Calculated properties

Compound	Symmetry	Method	Remark	Result
CrF8Na2	No. 12	HSE	-	calculated Eg (direct) 2.36 eV
SrZn(CN2)2	Cmcm	HSE	-	calculated Eg (direct) 4.42 eV; calculated E_gap with SO coupling 4.35 eV
Bi4Mg10Pt	No. 87	HSE	-	calculated Eg (direct) 0.65 eV; calculated E_gap with SO coupling 0.18 eV; calculated spin-orbit-corrected direct band-gap energy 0.18 eV
Au3P11	No. 8	HSE	-	calculated Eg (direct) 1.49 eV; calculated E_gap with SO coupling 1.06 eV; calculated spin-orbit-corrected direct band-gap energy 1.46 eV
CrLi2MnO4	No. 15	HSE	-	calculated Eg (direct) 3.21 eV
O8Pd3Zn2	No. 12	HSE	-	calculated Eg (direct) 2.68 eV; calculated E_gap with SO coupling 2.52 eV
CsF4IPb2	No. 123	r²SCAN	-	calculated Eg (direct) 3.03 eV; calculated E_gap with SO coupling 2.31 eV
Cl6K5Tl	No. 12	HSE	-	calculated Eg (direct) 5.51 eV; calculated E_gap with SO coupling 5.15 eV; calculated spin-orbit-corrected direct band-gap energy 5.15 eV
Bi2CoO6Ti	No. 146	HSE	-	calculated Eg (direct) 3.65 eV; calculated E_gap with SO coupling 3.15 eV
AsBiCa2Cs2	No. 99	HSE	-	calculated Eg (direct) 1.87 eV; calculated E_gap with SO coupling 1.37 eV; calculated spin-orbit-corrected direct band-gap energy 1.40 eV
Br4I2TeTl2	No. 87	HSE	-	calculated Eg (direct) 2.61 eV; calculated E_gap with SO coupling 2.16 eV; calculated spin-orbit-corrected direct band-gap energy 2.42 eV
BaCo4O7Tm	No. 1	HSE	4f levels left out	calculated Eg (direct) 1.98 eV
C17H14ClN3O4S	No. 2	r²SCAN+rVV10	-	calculated Eg (direct) 2.36 eV
La6CoGe2S14	P3	HSE	-	calculated Eg (direct) 2.85 eV
DyYGeCl2	P3m1	r²SCAN+rVV10	4f levels left out	calculated Eg (direct) 0.68 eV
C20H24As2Cl2O4S4	No. 2	r²SCAN+rVV10	-	calculated Eg (direct) 2.48 eV
Dy2(CO3)3	I213	HSE	4f levels left out	calculated Eg (direct) 7.86 eV
Br2NbSe2	No. 12	GW (G0W0 from r²SCAN)	-	calculated Eg (direct) 2.06 eV; spectral weight of the quasiparticle peak at the VBM 0.75; quasiparticle renormalization factor Z at the CBM 0.77; calculated E_gap with SO coupling 2.02 eV; calculated spin-orbit-corrected direct band-gap energy 2.05 eV
CeCoS3Tl	No. 11	HSE	-	calculated Eg (direct) 1.55 eV
GdLu3S6	No. 11	HSE	-	calculated Eg (direct) 1.77 eV
AtCl2Gd	No. 12	r²SCAN+rVV10	-	calculated Eg (direct) 2.67 eV; calculated E_gap with SO coupling 1.99 eV
Li3NpS6Ti2	No. 2	HSE	-	calculated Eg (direct) 0.78 eV
AcCoO4Rb	No. 11	HSE	-	calculated Eg (direct) 3.15 eV; calculated E_gap with SO coupling 3.14 eV
C6H26N4O10S2	P-1	HSE	-	calculated Eg (direct) 7.51 eV; calculated E_gap with SO coupling 7.46 eV
Br8CuGa2Rb	No. 147	HSE	-	calculated Eg (direct) 3.16 eV; calculated E_gap with SO coupling 3.10 eV
C28H28N4O2S2	No. 2	r²SCAN+rVV10	-	calculated Eg (direct) 2.37 eV
Cs2CuI8	P-1	r²SCAN+rVV10	-	calculated Eg (direct) 0.54 eV; calculated E_gap with SO coupling 0.40 eV
AgF4Na2	No. 14	GW (G0W0 from r²SCAN)	-	calculated Eg (direct) 4.63 eV; spectral weight of the quasiparticle peak at the VBM 0.77; quasiparticle renormalization factor Z at the CBM 0.77
C12H17NO3	No. 2	HSE	-	calculated Eg (direct) 4.90 eV; calculated E_gap with SO coupling 4.87 eV
BaIn2Te4	No. 87	r²SCAN+rVV10	-	calculated Eg (direct) 1.90 eV; calculated E_gap with SO coupling 1.02 eV
Cl4CsKMn	No. 11	HSE	-	calculated Eg (direct) 5.34 eV
Ge2La6S14Zn	No. 143	HSE	-	calculated Eg (direct) 3.00 eV; calculated E_gap with SO coupling 2.83 eV